Calculated properties

[HSE06 hybrid DFT] SnPd₄Mg₅ (P4/mmm, tetragonal), (110) facet, film thickness 6.6 Å: work function φ = 4.1 eV
[rVV10] Hf2TaS5Te (Cm), sheet, 1 layer (remark: doubtful): work function φ = 4.9 eV
[HSE06 hybrid DFT] InSn5 (Cmmm), (010) surface, 7.2 Å film: work function φ = 4.1 eV
[rVV10] ruthenium monosulfide (P4/nmm, tetragonal), 2D sheet, 4L: work function φ = 4.9 eV
[r2SCAN meta-GGA] NiThSi (I4₁md, tetragonal), (110) facet, film thickness 10.0 Å: work function φ = 3.5 eV
[HISS] Cr₅V₃ (P4/mmm, tetragonal), (110) facet, film thickness 6.1 Å: work function φ = 4.9 eV
[r2SCAN meta-GGA] Ti₄HfN₅ (I4/mmm, tetragonal), (110) facet, film thickness 6.4 Å: work function φ = 2.6 eV
[GGA-PBEsol] SrMgSn (Pnma), (100) surface, 4.0 Å film: work function φ = 3.2 eV
[HSE06 hybrid DFT] Zn₆Ag₅Au (Cmmm, orthorhombic), (010) facet, film thickness 19.7 Å (remark: doubtful: the k-mesh, or the interpolation on it, may be too coarse): work function φ = 4.6 eV
[r2SCAN+rVV10] SnNiPtSc (F4̄3m, cubic), (110) facet, film thickness 4.5 Å: work function φ = 3.9 eV
[rev-vdW-DF2] Mg3La2Pd2 (C2/m), (100) surface, 14.4 Å film: work function φ = 3.0 eV
[r2SCAN meta-GGA] MnAu3 (P63/mmc), (0001) surface, 11.7 Å film (remark: not the ground state): work function φ = 4.8 eV
[GGA-PBEsol] Sc3Cu4Si2 (P-62m), (10-10) surface, 5.5 Å film: work function φ = 3.5 eV
[BEEF-vdW] PdAu3In2 (C2/m), (100) surface, 11.9 Å film: work function φ = 4.6 eV
[r2SCAN meta-GGA] Ga₃IrY₂ (P6₃/mmc, hexagonal), (101̄0) facet, film thickness 14.1 Å: work function φ = 3.1 eV
[HSE06 hybrid DFT] Ir₅Sc₆Mg (Immm, orthorhombic), (001) facet, film thickness 20.6 Å: work function φ = 3.7 eV
[GGA-PBEsol] FeNi3P2 (C2/c), (001) surface, 10.3 Å film: work function φ = 4.8 eV
[r2SCAN meta-GGA] Ga₃AuSc₄ (P4/mmm, tetragonal), (110) facet, film thickness 9.4 Å: work function φ = 4.0 eV
[vdW-DF-C09] CoFe₂, (001) thin film, ~12 Å thick ({110} of the parent cubic lattice), outermost Fe replaced by Mn: work function φ = 4.8 eV
[r2SCAN+SOC] AgMgBa (I4/mmm, tetragonal), (100) facet, film thickness 4.7 Å: work function φ = 2.5 eV
[r2SCAN meta-GGA] Mg₃Sr₄, (110) thin film, ≈9-Å-thick layer: work function φ = 2.7 eV
[PBEsol+SOC] beta-cobalt, (111) facet, film thickness 6.0 Å: work function φ = 5.2 eV; vs observed: Co (fcc, Fm-3m): work function 5 eV
[GGA-PBEsol] Al₅NiCoRu₃ (P4mm, tetragonal), (110) facet, film thickness 8.3 Å: work function φ = 4.8 eV
[r2SCAN meta-GGA] rubidium superoxide, (100) thin film, roughly 10 Å in thickness, outermost Rb sites occupied by K: work function φ = 4.3 eV